* TiCu2Cs2GeS6 [C2, #5]: r2SCAN+rVV10 shear modulus 11 GPa, Young's modulus E 27 GPa
* Al2BaC2 (01-11) surface [P-3m1, #164]: r2SCAN VBM depth below vacuum 2.0 eV
* Hg6Ti8N5 [P-3m1, #164]: r2SCAN magnetization M 0.0 μ_B/atom
* W5Nb4Ta12NaTeSe [P4mm, #99]: r2SCAN surface energy weighted by Wulff facet area fractions 0.72 J/m^2, surface area fraction of the dominant form on the equilibrium crystal shape 78 %, ECS flatness 6.65, Wulff shape elongation 1, sphericity (Wulff construction) 0.53, E_f of a 5 nm nanoparticle 0.018 eV per atom